Within GGA-PBEsol, a (101) slab of Zr4Ag [I4/m, no. 87] (3.6 Å film) is found to have a density of states within about 0.2 eV of the Fermi level of 1.885 states/eV per atom.
Within HSE, a (110)-oriented film of Y3Zn2Ga (about 8 Å thick, with In for the outermost Ga) is found to have a density of states within about 0.2 eV of the Fermi level of 0.605 states/eV per atom.
A sheet of CuBr2 [C2/m] (2 layers) was studied in r²SCAN+rVV10, where its density of states within about 0.2 eV of the Fermi level equals 0.716 states/eV per atom.
PdNi2InSb [P3m1, no. 156] was studied in v2-sregTM, where its density of states within about 0.2 eV of the Fermi level equals 0.539 states/eV per atom.
A (010)-oriented film of TaPt2Si3 (about 9 Å thick (on the ordered crystal's own axes), with Hf for the outermost Ta) was studied in WC, where its density of states within about 0.2 eV of the Fermi level equals 0.562 states/eV per atom.
Within OFR2, a (100) slab of La2Cu2O5 [C2/m, no. 12] (12.2 Å film) is found to have a density of states within about 0.2 eV of the Fermi level of 0.278 states/eV per atom.
Within HSE, Pd4Au5 [I4/mmm, no. 139] is found to have a density of states within about 0.2 eV of the Fermi level of 0.271 states/eV per atom.
A (100) slab of CaPt2AlGe [P4/nmm, no. 129] (6.1 Å film) was studied in r²SCAN (remark: doubtful), where its density of states within about 0.2 eV of the Fermi level equals 0.398 states/eV per atom.